Computed values

GGA-PBE gives RuCoPd2Si8 in P2/m (at 2.5 GPa) a density of states N(E) averaged over approximately EF ± 0.4 eV of 0.285 states/eV per atom.
GGA-PBE gives TiGeO4 in Cmmm (-1.6% biaxial strain in the (001) plane) a frequency of the lowest Γ-point optical mode (negative values denote imaginary frequencies) of 89.99 cm^-1.